Simulation summary

IrNi2O5 in P-1, no. 2 / hybrid DFT (HSE06) / net spin moment 0.12 μB per atom
delafossite CuCoO2 in R-3m / DFT (r2SCAN) / net spin moment 0.00 μB per atom
InMo2N5Th in P3, no. 143 / r2SCAN+rVV10 / net spin moment 0.00 μB per atom
HfZr2N4 in C2/m / DFT (r2SCAN) / net spin moment 0.00 μB per atom
O12Sc2V9 in P-3m1, no. 164 / r2SCAN+U / net spin moment 0.00 μB per atom
STeZn2 in Pmn21, no. 31 / r2SCAN+rVV10 / net spin moment 0.00 μB per atom
MgBe8P6 in P21/m / DFT (r2SCAN) / net spin moment 0.00 μB per atom
Hg2O27W9 in Cmc21, no. 36 / hybrid DFT (HSE06) / net spin moment 0.00 μB per atom
CO5Zn3 in P2/m, no. 10 / r2SCAN+rVV10 / net spin moment 0.00 μB per atom
As4Sn2Ti in I4/mmm, no. 139 / r2SCAN+rVV10 (remark: the magnetic order is undecided) / net spin moment 0.04 μB per atom
CaHf2MnSe6 in P-1, no. 2 / DFT (r2SCAN) / net spin moment 0.00 μB per atom
AlFeGa2 in P42/mnm, no. 136 / DFT (r2SCAN) / net spin moment 0.00 μB per atom
CrCuO4 in Cmcm, no. 63 / DFT (r2SCAN) / net spin moment 0.00 μB per atom
Ge3MoSr3V2 in Pmmn, no. 59 / DFT (r2SCAN) / net spin moment 0.00 μB per atom
CuO3W in P2/c, no. 13 / DFT (r2SCAN) / net spin moment 0.00 μB per atom
CTi4 in Cmmm, no. 65 / DFT (r2SCAN) (remark: the magnetic order is undecided) / net spin moment 0.19 μB per atom
Ge2N in P21/c, no. 14 / DFT (r2SCAN) / net spin moment 0.00 μB per atom
C2MoTa2 in P4mm, no. 99 / DFT (r2SCAN) / net spin moment 0.00 μB per atom
C5H4 in Cm, no. 8 / rev-vdW-DF2 / net spin moment 0.00 μB per atom
As2LaLi3 in P-3m1, no. 164 / DFT (r2SCAN) / net spin moment 0.00 μB per atom
AlBe2N4P in Pc, no. 7 / r2SCAN+rVV10 / net spin moment 0.00 μB per atom
S5TaTi2 in C2/m, no. 12 / r2SCAN+rVV10 / net spin moment 0.00 μB per atom
Cu2O4Ti in C2/c, no. 15 / DFT (r2SCAN) / net spin moment 0.00 μB per atom
NiSe2 in P63/mmc / r2SCAN+rVV10 / net spin moment 0.00 μB per atom
N4NaTaW in Pna21, no. 33 / DFT (r2SCAN) / net spin moment 0.00 μB per atom
Ga3In2N5 in P21, no. 4 / DFT (r2SCAN) / net spin moment 0.00 μB per atom
Al2FeTi in I4/mmm, no. 139 / DFT (r2SCAN) / net spin moment 0.00 μB per atom
AlFe2Sn in Pmn21, no. 31 / DFT (r2SCAN) / net spin moment 0.00 μB per atom
BaAuGaO4 in Pnna / DFT (r2SCAN) / net spin moment 0.00 μB per atom
Rb2CuS2 in Immm / r2SCANh / net spin moment 0.00 μB per atom
Ba2N in P-3m1 / DFT (r2SCAN) / net spin moment 0.00 μB per atom
AtCrTe in I41md, no. 109 / r2SCAN+rVV10 / net spin moment 1.00 μB per atom